First-principles data

We ran r2SCAN on MgTi2O5 (Cmcm) and found that its a-axis electron effective mass is 0.82 m0 and its electron effective mass along c is 1.2 m0.
We ran r2SCAN+rVV10 on SmYO2Br2 (P4mm) and found that its electron mass m* in the basal (ab) plane is 0.57 m0 and its electron effective mass along c is 1.1 m0.
When Li6NiO4 (Pmmn) is calculated with r2SCAN+U, the electron effective mass along [010] is 5.3 m0, the a-axis electron effective mass is 8.3 m0 and the electron effective mass along c is 14 m0.
We ran r2SCAN+rVV10 on IrGdBr6 (C2, no. 5) and found that its effective mass of electrons at an angle of 6° to [101] is 0.98 m0, its electron effective mass along [010] is 4.0 m0 and its effective mass of electrons at an angle of 7° to [10−1] is 16 m0.
We ran r2SCAN on TlGaSe2O8 (C2/m, no. 12) and found that its electron effective mass along [010] is 0.41 m0, its effective mass of electrons at an angle of 2° to [10−1] is 0.64 m0 and its effective mass of electrons at an angle of 2° to [101] is 0.80 m0.
We ran r2SCAN on SnZrCa2O6 (R3, no. 146) and found that its electron mass m* in the basal (ab) plane is 0.82 m0 and its electron effective mass along c is 0.79 m0.
We ran r2SCAN+rVV10 on Sn3Hg2S8 (C2/m, no. 12) and found that its me* (13° from a*) is 0.16 m0 and its electron effective mass perpendicular to that direction is 0.14 m0.
When In5Tb3S12 (P2_1/m, no. 11) is calculated with r2SCAN, the electron effective mass along [010] is 0.53 m0, the me* along [10−1] is 0.67 m0 and the me* (26° from a*) is 6.9 m0.
When KLiRuCl6 (P-31c) is calculated with r2SCAN+rVV10, the electron mass m* in the basal (ab) plane is 14 m0 and the electron effective mass along c is 21 m0.
When Mg3SrBr8 (R-3m, no. 166) is calculated with r2SCAN+rVV10, the electron mass m* in the basal (ab) plane is 0.31 m0 and the electron effective mass along c is 0.39 m0.
When Mn(SCN)2 (C2/m) is calculated with r2SCAN+rVV10, the effective electron mass at 12° to the a direction is 1.2 m0, the electron effective mass along [010] is 1.9 m0 and the electron effective mass in a direction tilted 12 degrees from the perpendicular to the ab plane is 4.8 m0.
When C4H6Ag2Mo4N6O13 (P-1, no. 2) is calculated with r2SCAN+rVV10, the effective electron mass at 2° to the a direction is 11 m0.